Within r2SCAN+rVV10, 1T-palladium diselenide [#164] is found to have an area-weighted mean surface energy from the Wulff construction of 0.50 J m-2, a percentage area of the main crystallographic form in the equilibrium habit of 38 %, a flatness of the Wulff construction of 2.27, an elongation of the equilibrium crystal shape of 1, a sphericity of the equilibrium crystal shape of 0.82 and a nanoparticle formation energy (size 5 nm) of -0.234 eV/atom.
Hf2(CN2)N2 [P-3m1] was studied in DFT-r2SCAN, where its density ρ equals 8.21 g/cm3, its energy relative to the most stable decomposition products equals -41 meV atom⁻¹ and its cohesive energy equals 6.94 eV/atom.
Within DFT-r2SCAN, the (102) surface of HfNiB [Pnma] (no spin) is found to have a specific surface energy of 2.55 J m-2.
The (001) facet of Zr3Si2As4 [#59] was studied in RPBE, where its energy of hydrogen adsorption with the revised Perdew–Burke–Ernzerhof (RPBE) functional equals -0.23 eV.
Within DFT-r2SCAN, Mg2Ni6C [Fm-3m] is found to have a shear modulus μ of 80 GPa and a modulus of elasticity of 209 GPa.
NaBiSn3(PO4)6 [#146] was studied in DFT-HSE06, where its calculated minimum direct energy gap equals 3.38 eV and its calculated fundamental gap including spin–orbit effects equals 3.40 eV.
Within r2SCAN+rVV10, Bi31MoAs16S32 [#6] is found to have a shear modulus μ of 23 GPa and a modulus of elasticity of 57 GPa.
The (10-12) facet of Sc2InN [#194] was studied in DFT-PBEsol, where its specific surface energy equals 1.47 J m-2.
The (212) surface of HfZn2Al [P4/mmm] was studied in DFT-r2SCAN, where its WF equals 4.04 eV.
Within DFT-r2SCAN, CrZr31O15N33 [P1] is found to have an average volume per atom of 13.0 Å^3/atom.
Within the study of adsorption in HSE06 (starting from r2SCAN's structures), the (11-2) facet of Ba3MoO6 [#14] is found to have a H adsorption energy (HSE06) of -0.96 eV.
Ba16Hf8S35 [#1] was studied in DFT-HSE06, where its calculated minimum direct energy gap equals 0.91 eV.